the reactant complex of the gas-phase reaction MoO2Br2 + Si(NH2)(OSiH3)3 → MoO2(NH2)Br + SiBr(OSiH3)3, singlet; second reactant: a molecular model of an amino group on oxide; surface modeled: silicon oxynitride / PW6B95-D3(BJ)//ωB97X-D3(BJ) (remark: not checked against measurements) / enthalpy at 298 K relative to the separated reactants: -88.9 kJ/mol